Computed values

| Crystal | Space group | Case | Method | Remark | Result |
|---|---|---|---|---|---|
| AlInO3 | R3, no. 146 | - | MACE-MPA-0 (machine-learned potential) | - | atomic volume 11.2 Å³/atom |
| Cu5Ni5La2 | Pmmm, no. 47 | - | PBE | - | atomic volume 15.0 Å³/atom |
| MoTiN2 | P-3m1, no. 164 | at p = 15 GPa | PBEsol | - | atomic volume 9.2 Å³/atom |
| CoNiCu | Imm2 | - | EAM (force field) | - | atomic volume 11.3 Å³/atom |
| Mo2Ni | P-3m1, no. 164 | - | r2SCAN | - | atomic volume 14.2 Å³/atom |
| Hg3S2Se | P-3m1, no. 164 | fixed Pb3S2Se cell | RPBE | doubtful | DOS at the Fermi level 0.622 states/eV per atom |
| Fe3CoNi8 | P2/m | - | PBEsol | - | theoretical band gap Eg 0.00 eV |
| Se3Cl2 | P2_1/c, no. 14 | - | r2SCAN+D3(BJ) | - | theoretical band gap Eg 1.83 eV |